First-principles data

LDA run on MgSn2Br6 (P-31m), (10-10) surface, 12.2 Å film finished: mean nearest-neighbour distance = 2.685 angstrom, vertical distance between the film's topmost and bottommost nuclei = 9.906 angstrom, shortest interatomic distance = 2.533 angstrom
PET-OMAD-S (machine-learned potential) run on HgS (No. 186) finished: heat of formation = -0.19 eV atom⁻¹; vs experiment: HgS (α (cinnabar), P3121): formation enthalpy -58.2 kJ/mol (298 K)
rVV10 run on SnPbSSe (No. 26) finished: a = 4.272 angstrom, unit-cell edge length b = 4.392 angstrom, unit-cell edge length c = 11.95 angstrom
PBE run on BaNa9 (11-20) (No. 187), 5.8 Å film finished: surface energy per unit area = 0.22 J/m²
r2SCAN+rVV10 run on TaWMo2Si8 (010) (No. 35), 7.9 Å film finished: WF = 4.52 eV
PBEsol run on LiFeO2 (11-20) (No. 166), 8.4 Å film finished: density of states N(E) averaged over approximately E_F ± 0.2 eV = 0.501 states/eV per atom, electron spin polarization in an energy window around E_F = -92.95 %, max. atomic spin moment m_s = 3.150 Bohr magnetons
PBE run on Mg2Cd4S5Se (No. 156), Au substitutional on Mg (next to 1 S and 3 Se), 1 in 6 (remark: doubtful: the moment doesn't fit the electron count, so bands are partly filled on this k-mesh) finished: calculated widest DOS gap near the Fermi level E_F = 0.851 eV, calculated energy separation between the highest filled and lowest empty states = 0.000 eV
rev-vdW-DF2 run on TlI (Cmcm), sheet, 1 layer finished: EA = 2.66 eV; vs experiment: TlI (Cmcm): electron affinity 3 eV (p-type)
PBE run on MnB2 (11-20) (No. 191), 4.5 Å film (remark: not the ground state) finished: calculated VBM–CBM gap = 0.00 eV; vs experiment: bulk MnB2 (P6/mmm): band gap 0 eV (a metal, no gap)
PBE+D3(BJ) run on MoAs2 (No. 139), neutral B interstitial, 27-atom cell finished: max. displacement of host atoms = 0.225 angstrom
rev-vdW-DF2 run on alpha-Ga2O3 (R-3c), (0001) surface, 9.0 Å film finished: calculated direct band gap = 2.921 eV; vs experiment: bulk Ga2O3 (α (corundum), R-3c): smallest direct gap 5.3 eV
PBEsol run on Ti2MoAl (Fm-3m), (110) surface, 8.9 Å film finished: mean nearest-neighbour distance = 2.644 angstrom, vertical distance between the film's topmost and bottommost nuclei = 6.657 angstrom, shortest interatomic distance = 2.546 angstrom
PBE run on ordered Ta0.5Nb0.5 (010) (No. 67), 4.7 Å film finished: WF = 4.50 eV
PBEsol run on ordered Mg0.8Zn0.2O (No. 166) finished: a = 2.988 angstrom, unit-cell edge length c = 36.52 angstrom
PBE run on Zn3STe2 (No. 22) (remark: doubtful) finished: static dielectric constant κ = 11.8
PBEsol run on α-Ta2C (10-10), 13.5 Å film finished: WF = 3.71 eV